formula; space group; case; method; remark; highest optical phonon frequency at Γ [cm-1]
LuGaH4F2; I4/mmm, #139; -; SevenNet-l3i5 (machine-learned potential); without LO-TO splitting; 1907
Sr3Al2SnGe; Imm2, #44; -; PET-OMat-S (machine-learned potential); without LO-TO splitting; 387
Be4HgTe5; I-4m2; -; DFT (PBEsol); without LO-TO splitting; 514
C2H2N6O4; P21/c, #14; under 4 GPa pressure; rVV10; without LO-TO splitting; 3125
AgCuAlInSe4; I-4, #82; -; MACE-MPA-0 (machine-learned potential); without LO-TO splitting; 331
Cu5In2; Cccm, #66; -; DFT (PBEsol); without LO-TO splitting; 234
PbHg2SSe2; Cmc21, #36; -; DFT (r2SCAN); without LO-TO splitting; 251
ZnBi2O4; C2/m; -; MACE-MPA-0 (machine-learned potential); without LO-TO splitting; 649
CdMgSeTe; R3m; -; PET-OMat-S+D3(BJ) (machine-learned potential); without LO-TO splitting; 252
CTe2; Pnma; -; PET-OMat-S+D3(BJ) (machine-learned potential); without LO-TO splitting; 1083
Ba3CoC4; C2/m, #12; -; DFT (PBEsol); without LO-TO splitting; 1635
Sc2SnSb; Cmcm, #63; -; DFT (PBEsol); without LO-TO splitting; 242